a collision-limit estimate on CCSD(T)//PBE0-D3(BJ) run on the gas-phase reaction Zr(NH2)(OMe)3 → Zr(OMe)3 + NH2 (remark: not checked against measurements) finished: log10(k∞,max/s⁻¹) at 200 °C = -26.0, log10(k∞,max/s⁻¹) at 300 °C = -18.2, log10(k∞,max/s⁻¹) at 400 °C = -12.8
a collision-limit estimate on ωB97M(2)//PBE0-D3(BJ) run on gas-phase reaction InCl2(OSiH3) → InCl2 + OSiH3 (remark: not checked against measurements) finished: log10(k∞,max/s⁻¹) at 200 °C = -21.9, log10(k∞,max/s⁻¹) at 300 °C = -14.8, log10(k∞,max/s⁻¹) at 400 °C = -9.9
a collision-limit estimate on ωB97M-V//PBE0-D3(BJ) run on gas-phase reaction Ru(dmp)2 → Ru(dmp) + dmp, dmp: 3-dimethylaminopropyl (remark: not checked against measurements; unsure, as CCSD(T) disagrees; a ground state's spin is unsure) finished: log10(k∞,max/s⁻¹) at 200 °C = -18.7, log10(k∞,max/s⁻¹) at 300 °C = -11.5, log10(k∞,max/s⁻¹) at 400 °C = -6.4
a collision-limit estimate on CCSD(T)//PBE0-D3(BJ) run on the gas-phase reaction SnH3F → SnH3 + F (remark: not checked against measurements) finished: log10(k∞,max/s⁻¹) at 200 °C = -36.9, log10(k∞,max/s⁻¹) at 300 °C = -27.5, log10(k∞,max/s⁻¹) at 400 °C = -20.9